Computed values

When tetragonal CaCs<sub>2</sub>H<sub>2</sub>F<sub>2</sub> in I4/mmm is calculated with r2SCAN+rVV10, the formation energy from the elements is -2.0 eV per atom.

We ran r²SCAN on cubic SnPtMg in F-43m and found that its formation energy from the elements is -0.7 eV per atom.

We ran r2SCAN+rVV10 on monoclinic ScCuS<sub>2</sub> in P2/m and found that its formation energy from the elements is -1.5 eV per atom.

When hexagonal Cu<sub>4</sub>PdEu in P-6m2 is calculated with r²SCAN, the formation energy from the elements is -0.2 eV per atom.

When monoclinic Bi<sub>5</sub>NbO<sub>16</sub>As<sub>2</sub> in P2 is calculated with r2SCAN+rVV10, the formation energy from the elements is -1.6 eV per atom.

When monoclinic MgYI<sub>5</sub> in P2/m is calculated with r2SCAN+rVV10, the formation energy from the elements is -1.4 eV per atom.

When orthorhombic TaAgS<sub>3</sub> in Cmcm is calculated with r²SCAN, the formation energy from the elements is -0.8 eV per atom.

When monoclinic CoBaLiGe in P2<sub>1</sub>/m is calculated with GGA-PBE, the formation energy from the elements is -0.3 eV per atom.